With r²SCAN+rVV10, we obtain for polar orthorhombic (Pca21) HfO2 with Sr on 3.12% of the cation sites and compensating vacancies on 1.56% of the O sites (biaxially strained (-2%) (001) film, single Hf31SrO63 SQS, coherent polarization reversal, O-crossing path through Pbcm (cation planes traversed)) (remark: this method missed its lab check; real films switch at far lower fields) an intrinsic coercive field from the path's steepest slope (forward) of 21.7 MV/cm and an intrinsic coercive field from the path's steepest slope (backward) of 20.6 MV/cm.
Calculations on Ca/Si co-substituted wurtzite GaN with cation-site fractions of 12.5% Ca and 12.5% Si (cell relaxed to zero stress, single Ga36Ca6Si6N48 SQS, all units switched together via the layered hexagonal phase) with LDA (remark: the same calculation in r2SCAN+rVV10 missed its lab check; real films switch at far lower fields) yield an intrinsic coercive field from the path's steepest slope (forward) of 40.5 MV/cm and an intrinsic coercive field from the path's steepest slope (backward) of 41.5 MV/cm.
With r²SCAN+rVV10, we obtain for polar orthorhombic (Pca21) ZrO2 with Ca on 9.38% of the cation sites and compensating vacancies on 4.69% of the O sites (zero stress, single Zr29Ca3O61 SQS, homogeneous polarization switching via Pbcm, O ions crossing the cation planes) (remark: this method missed its lab check; the polar phase is strongly distorted; includes an atom's hop to another site; real films switch at far lower fields) an intrinsic coercive field from the path's steepest slope (forward) of 17.5 MV/cm and an intrinsic coercive field from the path's steepest slope (backward) of 19.4 MV/cm.
Calculations on polar orthorhombic (Pca21) Hf0.5Zr0.5O2 with Ca on 3.12% of the cation sites and compensating vacancies on 1.56% of the O sites (biaxially strained (-3%) (001) film, single Zr16Hf15CaO63 SQS, coherent polarization reversal by exchange of the polar and nonpolar spacer layers) with PBEsol (remark: the same calculation in r2SCAN+rVV10 missed its lab check; real films switch at far lower fields) yield an intrinsic coercive field from the path's steepest slope (forward) of 10.2 MV/cm and an intrinsic coercive field from the path's steepest slope (backward) of 9.7 MV/cm.
Calculations on Pca2₁ HfO2 with 6.25% Ti on the cation sites (biaxially strained (-3%) (001) film, single Hf30Ti2O64 SQS, coherent polarization reversal, O-crossing path through Pbcm (cation planes traversed)) with PBEsol (remark: the same calculation in r2SCAN+rVV10 missed its lab check; real films switch at far lower fields) yield an intrinsic coercive field from the path's steepest slope (forward) of 18.5 MV/cm and an intrinsic coercive field from the path's steepest slope (backward) of 18.4 MV/cm.
Calculations on polar orthorhombic (Pca21) ZrO2 with Ce on 6.25% of the cation sites ((001) film at 0% biaxial strain, one quasi-random Zr30Ce2O64 cell, uniform polarization reversal with oxygen crossing the cation planes, through Pbcm) with LDA (remark: the same calculation in r2SCAN+rVV10 missed its lab check; real films switch at far lower fields) yield an intrinsic coercive field from the path's steepest slope (forward) of 14.2 MV/cm and an intrinsic coercive field from the path's steepest slope (backward) of 14.2 MV/cm.
Calculations on polar orthorhombic (Pca21) ZrO2 with Ca on 3.12% of the cation sites and compensating vacancies on 1.56% of the O sites ((111) film at -3% biaxial strain, one quasi-random Zr31CaO63 cell, uniform polarization reversal with oxygen crossing the cation planes, through Pbcm) with r²SCAN+rVV10 (remark: this method missed its lab check; real films switch at far lower fields) yield an intrinsic coercive field from the path's steepest slope (forward) of 12.2 MV/cm and an intrinsic coercive field from the path's steepest slope (backward) of 14.1 MV/cm.
Calculations on HfO2 in the polar orthorhombic phase (space group Pca2_1, No. 29) with uncompensated V_O on 6.25% of O sites (zero stress, Hf32O60 supercell, homogeneous polarization switching via the tetragonal phase) with r²SCAN+rVV10 (remark: this method missed its lab check; real films switch at far lower fields) yield an intrinsic coercive field from the path's steepest slope (forward) of 18.1 MV/cm and an intrinsic coercive field from the path's steepest slope (backward) of 18.1 MV/cm.
With LDA, we obtain for polar orthorhombic (Pca21) Hf0.5Zr0.5O2 with Y on 6.25% of the cation sites and F on 3.12% of the anion sites (stress-free, one quasi-random Hf15Zr15Y2O62F2 cell, uniform polarization reversal with the polar and spacer layers swapping roles) (remark: the same calculation in r2SCAN+rVV10 missed its lab check; real films switch at far lower fields) an intrinsic coercive field from the path's steepest slope (forward) of 12.6 MV/cm and an intrinsic coercive field from the path's steepest slope (backward) of 8.8 MV/cm.
Calculations on polar orthorhombic (Pca21) HfO2 with Ce on 3.12% of the cation sites (stress-free, one quasi-random Hf31CeO64 cell, uniform polarization reversal through the tetragonal structure) with r²SCAN (remark: the same calculation in r2SCAN+rVV10 missed its lab check; real films switch at far lower fields) yield an intrinsic coercive field from the path's steepest slope (forward) of 18.0 MV/cm and an intrinsic coercive field from the path's steepest slope (backward) of 18.1 MV/cm.
With LDA, we obtain for orthorhombic Pca2₁ Hf0.5Zr0.5O2 (stress-free, single Hf16Zr16O64 special quasirandom structure, collective polarization reversal through the nonpolar tetragonal intermediate) (remark: the same calculation in r2SCAN+rVV10 missed its lab check; real films switch at far lower fields) an intrinsic coercive field from the path's steepest slope (forward) of 14.8 MV/cm and an intrinsic coercive field from the path's steepest slope (backward) of 14.7 MV/cm.
Calculations on polar orthorhombic (Pca21) HfO2 with Ba on 3.12% of the cation sites and compensating vacancies on 1.56% of the O sites (stress-free, one quasi-random Hf31BaO63 cell, uniform polarization reversal with oxygen crossing the cation planes, through Pbcm) with PBEsol (remark: the same calculation in r2SCAN+rVV10 missed its lab check; real films switch at far lower fields) yield an intrinsic coercive field from the path's steepest slope (forward) of 20.1 MV/cm and an intrinsic coercive field from the path's steepest slope (backward) of 18.7 MV/cm.
Calculations on polar orthorhombic (Pca21) HfO2 with Ba on 3.12% of the cation sites and compensating vacancies on 1.56% of the O sites (biaxially strained (+2%) (111) film, single Hf31BaO63 SQS, coherent polarization reversal by exchange of the polar and nonpolar spacer layers) with PBEsol (remark: the same calculation in r2SCAN+rVV10 missed its lab check; real films switch at far lower fields) yield an intrinsic coercive field from the path's steepest slope (forward) of 12.2 MV/cm and an intrinsic coercive field from the path's steepest slope (backward) of 12.2 MV/cm.
With r²SCAN+rVV10, we obtain for polar orthorhombic (Pca21) ZrO2 with Al on 6.25% of the cation sites and compensating vacancies on 1.56% of the O sites (stress-free, one quasi-random Zr30Al2O63 cell, uniform polarization reversal with oxygen crossing the cation planes, through Pbcm) (remark: this method missed its lab check; real films switch at far lower fields) an intrinsic coercive field from the path's steepest slope (forward) of 15.8 MV/cm and an intrinsic coercive field from the path's steepest slope (backward) of 12.4 MV/cm.
Calculations on Pca2₁ ZrO2 with 9.38% Ti on the cation sites (stress-free, single Zr29Ti3O64 special quasirandom structure, collective polarization reversal through the nonpolar tetragonal intermediate) with r²SCAN (remark: the same calculation in r2SCAN+rVV10 missed its lab check; real films switch at far lower fields) yield an intrinsic coercive field from the path's steepest slope (forward) of 6.5 MV/cm and an intrinsic coercive field from the path's steepest slope (backward) of 9.2 MV/cm.
With r²SCAN+rVV10, we obtain for wurtzite AlN with Gd on 8.33% of the cation sites ((0001) film at +2% biaxial strain, one quasi-random Al44Gd4N48 cell, uniform polarization reversal through the layered hexagonal structure) (remark: this method missed its lab check; real films switch at far lower fields) an intrinsic coercive field from the path's steepest slope (forward) of 27.8 MV/cm and an intrinsic coercive field from the path's steepest slope (backward) of 27.7 MV/cm.